A neutral V_N center in monoclinic Sr3MoN4 [C2/c] (Wyckoff site 8f, x = 0.05, y = 0.22, z = 0.38, N-rich chemical potential) was studied in r2SCAN, where its formation energy equals 2.64 eV. Within r²SCAN+rVV10, a neutral V_Sr center in orthorhombic SrCaMgAs2 [Cmc2_1] (Sr-rich chemical potentials) is found to have a formation energy of 4.70 eV.